reaction Al(CH3)2Cl* → Al(CH3)Cl* + CH3* on Al-terminated γ-TiAl(110) precovered with 8.8 CH3 per nm², periodic surface cell of 1.37 square nanometres by optB88-vdW//rev-vdW-DF2 (remark: the same calculation in rev-vdW-DF2 missed its lab check on clean surfaces' barriers; the layer has a lower arrangement that the search missed; the barrier may be too high, as the path starts above the reactants' lowest state; the saddle has no imaginary mode on a rigid slab; the surface itself rearranges; counts from the reactant's rearranged layer; the top may be too high, as its layer is in a higher form than the reactant's; the search may have missed a lower arrangement of the layer; may include a further rebuilding of the surface; the layer is metastable; any barrier to entering the layer is left out; DFT didn't follow the whole path) => E_a,app (from the gas-phase reactant) 0.18 eV
decomposition of CH₃OH* to CH₂OH* + H* over Ru(10-15) in the presence of coadsorbed cyclopentadienyl (Cp) at 1.8 nm⁻², periodic surface cell of 1.69 square nanometres by RPBE//rev-vdW-DF2 (remark: the barrier may be too high, as the path starts above the reactants' lowest state; any barrier to entering the layer is left out) => E_a,app (from the gas-phase reactant) 0.60 eV
SiCl₃I* → SiCl₂I* + Cl* on the Si/Ti-terminated C54-TiSi₂(131) surface (lattice parameters a < b < c) by rev-vdW-DF2 (remark: this method missed its lab check; it probably has a faster way to split; further bonds break past the saddle) => E_a,app (from the gas-phase reactant) -2.14 eV
the reaction chd* → cyclo[CH2CHCHCHCHCH]* + H* on Mo(110) precovered with 1.7 PhEt per nm², 1.75 nm² cell, PhEt: ethylbenzene, chd: 1,3-cyclohexadiene by r2SCAN+rVV10//rev-vdW-DF2 (remark: the same calculation in rev-vdW-DF2 missed its lab check on clean surfaces' barriers; the layer rearranges into a higher form than its reference, and a lower one may exist; the search may have missed a lower arrangement of the layer; any barrier to entering the layer is left out) => E_a,app (from the gas-phase reactant) -2.19 eV
reaction RhCp(CO)2* → Rh(cyclo[CCHCHCHCH])(CO)2* + H* on Rh(211) precovered with 7.9 NH per nm², periodic surface cell of 1.78 square nanometres by rev-vdW-DF2 (remark: this method missed its lab check on clean surfaces' barriers; the barrier may be too low, as DFT didn't follow the whole path; DFT didn't follow the whole path; the saddle is mainly another motion than the bond's breaking) => E_a,app (from the gas-phase reactant) -2.05 eV
reaction AlH3(N(CH3)3)* → AlH3* + N(CH3)3* on Al-terminated θ-CuAl2(001) precovered with 3.3 (Cp) per nm², periodic surface cell of 1.83 square nanometres by RPBE//rev-vdW-DF2 (remark: the barrier may be far too high, as the path may not begin at the reactant's lowest pose; the saddle has no imaginary mode on a rigid slab; the surface itself rearranges; the layer rearranges into a higher form than its reference, and a lower one may exist; the search may have missed a lower arrangement of the layer; any barrier to entering the layer is left out) => E_a,app (from the gas-phase reactant) 1.58 eV
the reaction Ir(cod)(Cp)* → Ir(Cp)* + cod* on Ir(211) precovered with 5.5 H per nm², 1.82 nm² cell, cod: 1,5-cyclooctadiene by optB88-vdW//rev-vdW-DF2 (remark: the same calculation in rev-vdW-DF2 missed its lab check on clean surfaces' barriers; the barrier may be far too high, as the path may not begin at the reactant's lowest pose; DFT didn't follow the whole path) => E_a,app (from the gas-phase reactant) -0.95 eV
the reaction Al(N(CH3)2)2(Cp)* → Al(N(CH3)2)(Cp)* + N(CH3)2* on Al/Ru-terminated RuAl(110) by rev-vdW-DF2 (remark: this method missed its lab check) => E_a,app (from the gas-phase reactant) -2.91 eV
SiH₂Cl₂(ads) → SiHCl₂(ads) + H(ads) on TaSi₂(10-12) (Si termination, I precoverage 6.5 nm⁻²), periodic surface cell of 1.53 square nanometres by rev-vdW-DF2 (remark: this method missed its lab check on clean surfaces' barriers; the barrier may be too high, as the path starts above the reactants' lowest state; the layer rearranges into a higher form than its reference, and a lower one may exist; the search may have missed a lower arrangement of the layer) => E_a,app (from the gas-phase reactant) 2.32 eV
the reaction HF* → F* + H* on Si-terminated tetragonal WSi2(112) precovered with 16.9 F per nm², 1.24 nm² cell by rev-vdW-DF2 (remark: this method missed its lab check on clean surfaces' barriers; the layer has a lower arrangement that the search missed; the surface itself rearranges; may include a further rebuilding of the surface) => E_a,app (from the gas-phase reactant) 0.66 eV, transition-state destabilisation relative to the clean surface, both energies referenced to the gas (positive = less stable) 0.57 eV
dissociation of adsorbed HF into adsorbed F and H on Si-terminated NbSi₂(10-12) precovered with 16.3 F per nm², periodic surface cell of 1.53 square nanometres by r2SCAN+rVV10//rev-vdW-DF2 (remark: the same calculation in rev-vdW-DF2 missed its lab check on clean surfaces' barriers; the layer has a lower arrangement that the search missed; the barrier may be too high, as the path starts above the reactants' lowest state; the surface itself rearranges; the layer rearranges into a higher form than its reference, and a lower one may exist; may include a further rebuilding of the surface) => E_a,app (from the gas-phase reactant) 0.96 eV, transition-state destabilisation relative to the clean surface, both energies referenced to the gas (positive = less stable) 1.04 eV
elementary step SiH₃N(CH₃)₂* → N(CH₃)₂* + SiH₃* on NiSi(111) (Ni/Si termination) precovered with 8.6 CO per nm², periodic surface cell of 1.16 square nanometres by RPBE//rev-vdW-DF2 (remark: the surface itself rearranges; the layer rearranges into a higher form than its reference, and a lower one may exist; only an estimate, as no saddle converged) => E_a,app (from the gas-phase reactant) 4.07 eV
Si₂Cl₆* → SiCl₂SiCl₃* + Cl* on Si-terminated PtSi(011) (b < a < c) with 15.8 Si nm⁻² preadsorbed, periodic surface cell of 1.58 square nanometres by RPBE//rev-vdW-DF2 (remark: the search may have missed a lower arrangement of the layer; DFT didn't follow the whole path) => E_a,app (from the gas-phase reactant) 1.28 eV
the reaction Al(CH3)2Cl* → Al(CH3)Cl* + CH3* on Al/Ni-terminated NiAl(110) precovered with 2.4 dmap per nm², 1.64 nm² cell, dmap: 1-dimethylamino-2-propoxide by RPBE//rev-vdW-DF2 (remark: the layer has a lower arrangement that the search missed; the barrier may be too high, as the path starts above the reactants' lowest state; the layer rearranges into a higher form than its reference, and a lower one may exist; any barrier to entering the layer is left out) => E_a,app (from the gas-phase reactant) 0.67 eV
dissociation of adsorbed SiH₂I₂ into adsorbed SiH₂I and I on F-covered, Si-terminated tetragonal MoSi₂(112) (14.5 F nm⁻²), periodic surface cell of 1.24 square nanometres by RPBE//rev-vdW-DF2 (remark: the layer has a lower arrangement that the search missed; the surface itself rearranges; the layer rearranges into a higher form than its reference, and a lower one may exist; may include a further rebuilding of the surface; only an estimate, as no saddle converged) => E_a,app (from the gas-phase reactant) 5.84 eV, transition-state destabilisation relative to the clean surface, both energies referenced to the gas (positive = less stable) 5.48 eV
surface reaction AlCl₃(ads) → AlCl₂(ads) + Cl(ads) on Al/Sc-terminated Al₃Sc(111) with 10.3 Sc adatoms per nm², periodic surface cell of 1.16 square nanometres by optB88-vdW//rev-vdW-DF2 (remark: the same calculation in rev-vdW-DF2 missed its lab check on clean surfaces' barriers; the surface itself rearranges; the program warned about an electronic state) => E_a,app (from the gas-phase reactant) -4.07 eV, transition-state destabilisation relative to the clean surface, both energies referenced to the gas (positive = less stable) -2.32 eV
dissociation of adsorbed Al(CH₃)₃ into adsorbed Al(CH₃)₂ and CH₃ on the Al/Co-terminated CoAl(110) surface bearing 6.6 Cl atoms per nm², periodic surface cell of 0.91 square nanometres by r2SCAN+rVV10//rev-vdW-DF2 (remark: the same calculation in rev-vdW-DF2 missed its lab check on clean surfaces' barriers; the saddle has no imaginary mode on a rigid slab; the energy of spin polarization is rev-vdW-DF2's; the layer rearranges into a higher form than its reference, and a lower one may exist; any barrier to entering the layer is left out; the slab's lower magnetic state isn't used; DFT didn't follow the whole path) => E_a,app (from the gas-phase reactant) -0.42 eV
the reaction SiHCl3* → SiCl3* + H* on Si-terminated IrSi(011) (axes b < a < c) precovered with 2.5 CH2CHCH2 per nm², 1.57 nm² cell by RPBE//rev-vdW-DF2 (remark: the saddle has no imaginary mode on a rigid slab) => E_a,app (from the gas-phase reactant) 1.61 eV, transition-state destabilisation relative to the clean surface, both energies referenced to the gas (positive = less stable) 1.21 eV
reaction Al(iPr-amd)(C2H5)2* → Al(iPr-amd)(C2H5)* + C2H5* on Al-terminated Ni2Al3(10-11), iPr-amd: N,N'-diisopropylacetamidinate by RPBE//rev-vdW-DF2 => E_a,app (from the gas-phase reactant) 1.80 eV
reaction Rh(CH2CHCH2)(CO)2* → Rh(CO)2* + CH2CHCH2* on Si-terminated MnP-type RhSi(011) (axes b < a < c) precovered with 3.8 CH2CHCH2 per nm², periodic surface cell of 1.58 square nanometres by rev-vdW-DF2 (remark: this method missed its lab check on clean surfaces' barriers; the layer has a lower arrangement that the search missed; the saddle has no imaginary mode on a rigid slab; the surface itself rearranges; any barrier to entering the layer is left out) => E_a,app (from the gas-phase reactant) -1.26 eV
reaction Co(EtCp)2* → Co(cyclo[C(CHCH3)CHCHCHCH])(EtCp)* + H* on Si-terminated CoSi2(111) precovered with 4.7 I per nm², periodic surface cell of 1.49 square nanometres by RPBE//rev-vdW-DF2 => E_a,app (from the gas-phase reactant) 1.42 eV, transition-state destabilisation relative to the clean surface, both energies referenced to the gas (positive = less stable) 0.40 eV
reaction Ti(N(CH3)2)3(Cp)* → Ti(N(CH3)2)3* + (Cp)* on N/Ti-terminated TiN(100) by RPBE//rev-vdW-DF2 (remark: the saddle is mainly another motion than the bond's breaking) => E_a,app (from the gas-phase reactant) 2.25 eV
the reaction Rh(CH2CHCH2)(CO)2* → Rh(CH2CHCH)(CO)2* + H* on Al/Rh-terminated RhAl(110) precovered with 4.0 C2H5 per nm², 1.01 nm² cell by RPBE//rev-vdW-DF2 (remark: the barrier may be too high, as the path starts above the reactants' lowest state; the layer rearranges into a higher form than its reference, and a lower one may exist) => E_a,app (from the gas-phase reactant) 2.02 eV, transition-state destabilisation relative to the clean surface, both energies referenced to the gas (positive = less stable) 2.14 eV
surface reaction AlCl₃(a) → AlCl₂(a) + Cl(a) on the Al termination of Al₃Ti(110) in the presence of 17.1 preadsorbed Al atoms per nm², periodic surface cell of 1.4 square nanometres by optB88-vdW//rev-vdW-DF2 (remark: the same calculation in rev-vdW-DF2 missed its lab check on clean surfaces' barriers) => E_a,app (from the gas-phase reactant) -1.13 eV, transition-state destabilisation relative to the clean surface, both energies referenced to the gas (positive = less stable) 0.67 eV